Al4As3Bi (No. 215), cell parameters taken from Ga4As3Bi | GW (G0W0@r2SCAN) | computed bandgap energy 1.13 eV
TaCa2RbO5 (No. 71) | HSE06 | computed bandgap energy 4.80 eV
seleninyl difluoride (No. 29), 4 GPa | GW (G0W0@r2SCAN) | computed bandgap energy 6.11 eV
ZnMgO2 (No. 141), 7.5 GPa | PBEsol | computed bandgap energy 2.12 eV; vs measured: Mg0.5Zn0.5O (alloy): band gap = 4.5 eV (film, metastable solid solution)
GaAl2P3 (I-4m2), at 1 GPa | PBEsol | computed bandgap energy 1.43 eV
CdPbSSe (No. 156) | LDA | computed bandgap energy 1.09 eV
RuIr (No. 166) | HSE06 | computed bandgap energy 0.00 eV
NiAs-type beryllium telluride | HSE06 | computed bandgap energy 0.00 eV; vs measured: BeTe (zinc blende, F-43m): band gap = 2.8 eV (300 K, indirect, optical reflection)
Al3CuMo4 (No. 156) | HISS+SOC | computed bandgap energy 0.00 eV
Ba2Sb2S5 (P21/c) | DD-PBE0 | computed bandgap energy 2.17 eV
diyttrium triselenide (No. 70), cell parameters taken from Y2S3 | HSE06 | computed bandgap energy 1.65 eV
Al2TeSe4 (I4/m), -3% uniaxial strain along [110], other dimensions held | LDA (remark: doubtful: the k-points may have missed a band edge, or a crossing of bands) | computed bandgap energy 1.31 eV